Simulation summary

- WO₃(C₃H₄O₃)²⁻ ion in water solution, distorted trigonal bipyramidal, singlet, ligand bound by 1 alcohol O and 1 carboxyl O; ligand, in any protonation state: L-lactate: ωB97M-V/SMD//B3LYP-D4 with no outer waters IAO charge on W 2.00 e, intrinsic atomic orbital charge on the L-lactate ligand -1.30 e, avg. O(oxo) IAO charge -0.90 e
- aqueous [WOF2(OH)2]⁻, distorted trigonal bipyramidal, doublet: ωB97M-V/SMD//B3LYP-D4 with no outer waters IAO charge on W 2.00 e, mean IAO partial charge on the F ligands -0.62 e, IAO partial charge on the oxo oxygen -0.76 e, mean q_IAO per OH ligand -0.50 e, highest IAO charge on any H atom 0.393 e, Nα − Nβ on W 0.94
- WOF₅²⁻ ion in water solution, octahedral, doublet: ωB97M-V/SMD//B3LYP-D4 with no outer waters IAO charge on W 2.06 e, mean IAO partial charge on the F ligands -0.66 e, IAO partial charge on the oxo oxygen -0.78 e, Nα − Nβ on W 0.92
- aqueous [WCl5(H2O)]⁻, octahedral, triplet: ωB97M-V/SMD//B3LYP-D4 with no outer waters (remark: a species may have a lower form) IAO charge on W 1.28 e, mean IAO partial charge on the Cl ligands -0.49 e, intrinsic atomic orbital (IAO) charge of the aqua ligand 0.19 e, highest IAO charge on any H atom 0.442 e, Nα − Nβ on W 1.82